| compound | system | functional | remark | log10 of the rate constant for desorption in s⁻¹ at 200 °C | log10 of the rate constant for desorption in s⁻¹ at 300 °C | log10 of the rate constant for desorption in s⁻¹ at 400 °C |
|---|---|---|---|---|---|---|
| MoO$_2$Br$_2$_ads on molybdenum (321) | - | detailed balance with unit sticking on RPBE//rev-vdW-DF2 | the same calculation in rev-vdW-DF2 missed its lab check on binding energies; some starts fell apart, so it may be short-lived | -28.1 | -20.1 | -14.5 |
| N(CH3)3 adsorbed on Al-terminated θ-CuAl2(001) | - | detailed balance with unit sticking on optB88-vdW//rev-vdW-DF2 | the same calculation in rev-vdW-DF2 missed its lab check on binding energies | 6.6 | 8.3 | 9.5 |
| HCl_ads on rhodium (111) | - | detailed balance with unit sticking on rev-vdW-DF2 | this method missed its lab check on binding energies | 10.6 | 11.1 | 11.4 |
| adsorbed AlH$_3$ on Al-terminated Al$_3$Ti(110) | - | detailed balance with unit sticking on r2SCAN+rVV10//rev-vdW-DF2 | the same calculation in rev-vdW-DF2 missed its lab check on binding energies | -6.1 | -2.2 | 0.5 |
| ScCp2Cl adsorbed on Al/Sc-terminated Al3Sc(111) | - | detailed balance with unit sticking on rev-vdW-DF2 | this method missed its lab check on binding energies | 3.5 | 5.9 | 7.5 |
| Al(C2H5)2(dmap) adsorbed on Al/Ni-terminated NiAl(110) | dmap: 1-dimethylamino-2-propoxide | detailed balance with unit sticking on r2SCAN+rVV10//rev-vdW-DF2 | the same calculation in rev-vdW-DF2 missed its lab check on binding energies | 0.0 | 3.3 | 5.6 |
| Al(CH$_3$)F$_2$(ads) on IrAl(110) with Al/Ir termination | - | detailed balance with unit sticking on r2SCAN+rVV10//rev-vdW-DF2 | the same calculation in rev-vdW-DF2 missed its lab check on binding energies | -6.0 | -1.9 | 0.9 |
| CH$_3$C(CH$_2$)OH(ads) on NiSi(111) with Ni/Si termination | - | detailed balance with unit sticking on r2SCAN+rVV10//rev-vdW-DF2 | the same calculation in rev-vdW-DF2 missed its lab check on binding energies | -3.1 | 0.7 | 3.3 |